Calculated properties

SrPdTe [I41md] was studied in N12, where its enthalpy of formation equals -1.00 eV atom⁻¹.
Within PBEsol+D3, Cu2Ag [P-3m1] is found to have an enthalpy of formation of 0.04 eV atom⁻¹.
MoW5N6 [P-62m, No. 189] was studied in SCAN (remark: doubtful: it includes the strain energy of another functional's geometry), where its enthalpy of formation equals -0.11 eV atom⁻¹.
Within DFT-LDA, SbAsO4 [I41/a, No. 88] is found to have an enthalpy of formation of -1.47 eV atom⁻¹.